| Formula | Case | Functional | Remark | Result |
|---|---|---|---|---|
| Si(111), with one H on each top Si atom | reaction Si-H* + Hf(NEtMe)4 → Si-Hf(NEtMe)3* + HNEtMe (ligand exchange on a hydrogen-ended surface), 1.15 nm² cell | r2SCAN+rVV10 | - | ΔZPE_ads before reaction 0.01 eV; zero-point energy correction to the reaction energy from the separated reactants to the separated products 0.12 eV |
| hydroxylated monoclinic HfO2(001), with 7.6 bridging OH per nm² | etch step *Hf + *OH + HCl(g) → *Hf-Cl + H2O(g) (HCl turning OH into H2O), 1.06 nm² surface cell | r2SCAN+rVV10 | - | zero-point energy correction to the pre-reaction adsorption energy 0.05 eV; zero-point energy correction to the reaction energy, from separated reactants to separated products 0.05 eV |
| α-cristobalite SiO2(101) terminated by 4.9 non-geminal single silanol groups per nm² | reaction O-Hf(NEtMe)3* + HCOOH → O-Hf(NEtMe)2(O2CH)* + HNEtMe (co-reactant's ligand exchange; following O-H* + Hf(NEtMe)4 → O-Hf(NEtMe)3* + HNEtMe; the grafted Hf is bonded to one O and one OH of the surface), 1.63 nm² surface cell | r2SCAN+rVV10 | - | ΔZPE_ads before reaction 0.07 eV |
| bare (10-10) face of hexagonal wurtzite ZnO | ligand transfer O* + Hhfac → O-H* + hfac*, which hands hfac to a top Zn atom (originally bonded to 3 O), 1.34 nm² surface cell | r2SCAN+rVV10 | - | zero-point energy correction to the pre-reaction adsorption energy -0.01 eV; zero-point correction to ΔEr, infinitely separated reactants to product 0.00 eV |
| otherwise adsorbate-free GaN(10-10) surface | reaction AlCl3(g) + NH2* → NH(AlCl2)* + HCl(g) (exchange with a surface group; the two bonds swap partners) at a surface Ga atom, neighbouring N site occupied by H, cell area 1.32 nm² | r2SCAN+rVV10 | - | ΔZPE_ads before reaction 0.09 eV; zero-point energy correction to the reaction energy from the separated reactants to the separated products -0.10 eV |
| H-covered 4H-SiC(0001) | reaction H(g) + H* → H2(g) (abstraction by a radical) at a surface Si atom, 0.98 nm² cell | r2SCAN+rVV10 | - | ΔZPE_ads before reaction 0.00 eV; zero-point energy correction to the reaction energy from the separated reactants to the separated products 0.03 eV |
| (0001) face of beta-Si3N4 carrying 6.0 NH2 and 6.0 NH groups per square nanometer | etch step (*N)2(*NH)SnF + HF(g) → (*N)2SnF2···*NH2 (HF adding across the Sn-N back bond (to *NH); Sn in place of the reacting Si atom), 1.50 nm² surface cell | r2SCAN+rVV10 | - | ZPE correction to E_ads (before reaction) 0.05 eV; zero-point term in the energy of reaction, referenced to the separated reactants 0.14 eV |
| hydroxylated α-Al2O3(0001), with 15.3 bridging OH per nm² | reaction O-SiMe3* + H2O → O-H* + SiMe3(OH) (inhibitor's displacement; following O-H* + SiMe3(NMe2) → O-SiMe3* + HNMe2; the grafted Si is bonded to one O of the surface), 1.37 nm² cell | r2SCAN+rVV10 | - | ΔZPE_ads before reaction 0.10 eV |
| clean AlN (11-20) | reaction Mg(C5H5)2(g) → MgC5H5* + C5H5* (dissociative adsorption; MgC5H5 goes to the N atom and C5H5 to the Al atom) at two top atoms that surface each other across a trough (bare Al and bare N), 1.07 nm² surface cell | r2SCAN+rVV10 | crowded by its periodic images | ΔZPE_ads before reaction 0.01 eV |
| bare TiN(100) facet | reaction RuCp2 → Ru(C5H5)* + C5H5* (dissociative adsorption), 1.16 nm² surface cell | r2SCAN+rVV10 | its electronic state is in doubt | ΔZPE_ads before reaction 0.00 eV |
| clean Ge(111)-(2×2) adatom reconstruction | reaction BH3(g) → BH2* + H* (dissociative adsorption; BH2 goes to the Ge rest atom and H to the Ge adatom) at an adatom and the nearest rest atom (bare Ge and bare Ge), 1.66 nm² surface cell | r2SCAN+rVV10 | - | ΔZPE_ads before reaction 0.07 eV |
| (01-12)-oriented InF3 surface | ligand transfer F* + BCl3 → Cl* + BFCl2, which hands Cl to a top In atom (originally bonded to 6 F), 1.17 nm² surface cell | r2SCAN+rVV10 | - | zero-point energy correction to the pre-reaction adsorption energy 0.03 eV; zero-point energy correction to the reaction energy, from separated reactants to separated products 0.02 eV |